| Formula | Space group | Functional | Calculated band gap [eV] | experiment |
|---|---|---|---|---|
| beta-NaFeO$_{2}$ | - | r²SCAN+rVV10 | 2.6 | - |
| orthorhombic Ta$_{2}$VCo$_{2}$Si$_{3}$ | #63 | GGA-PBE | 0.0 | - |
| AgBiSeCl2 | Cmcm | r²SCAN | 1.4 | - |
| tetragonal RbLiMgI$_{4}$ | #82 | HSE06 | 4.8 | - |
| monoclinic CsBi$_{2}$F$_{7}$ | #12 | HSE06 | 5.4 | - |
| monoclinic MgS$_{2}$O$_{7}$ | #4 | r²SCAN | 6.6 | - |
| monoclinic TiAs$_{2}$Se$_{2}$S$_{3}$ | #5 | HSE06 | 0.9 | - |
| rhombohedral VFeCoBe | #166 | GGA-PBEsol | 0.0 | - |
| Sr2Mn3As2O2 | I4/mmm | r²SCAN | 0.0 | - |
| orthorhombic Cs$_{2}$KAg$_{2}$Cl$_{5}$ | #71 | r²SCAN+rVV10 | 2.8 | - |
| hexagonal KBiCl$_{2}$F$_{6}$ | #194 | DD-RSH-CAM with spin-orbit coupling | 5.9 | - |
| tetragonal SrMgSbF | #129 | DD-r²SCANH with spin-orbit coupling | 2.0 | - |
| BaHfSiO5 | P-1 | r²SCAN | 5.1 | - |
| rutile-type MgH$_{2}$ | - | HSE06 | 4.9 | - |
| orthorhombic SrPbZr$_{2}$S$_{6}$ | #26 | HSE06 | 1.8 | - |
| tetragonal ZrCuSiP | #129 | r²SCAN | 0.0 | - |
| orthorhombic KAsO$_{3}$ | #57 | evGW0 | 6.7 | - |
| cubic SrCr$_{2}$O$_{4}$ | #227 | r²SCAN | 2.2 | - |
| tetragonal K$_{2}$InBi | #110 | HSE06 | 0.7 | - |
| hexagonal Zr$_{2}$TiO$_{3}$ | #189 | HSE06 | 0.0 | - |
| otavite (CdCO3) | R-3c | GW (G₀W₀@r²SCAN) | 5.7 | - |
| tetragonal TlRaO$_{2}$Br | #99 | r²SCAN+rVV10 | 0.0 | - |
| SiO2 | I4/mcm | HSE06 | 6.8 | SiO2 (phase not stated): band gap = 8.6 eV (bulk) |
| monoclinic K$_{2}$CaVCl$_{6}$ | #14 | GGA-PBE | 1.5 | - |